Computed values

DFT-r2SCAN gives interstitial H in amorphous In-Ge-O with an In/Ge atomic ratio of 5/1 (155-atom supercell, sample 3, EF at the CBM, referenced to ½H2) (remark: a learned potential made the glass; the activation energy is too high, to judge by measurements on In-Ga-Zn oxides) a lowest formation energy plus long-range migration barrier (charge +1) of -0.18 eV.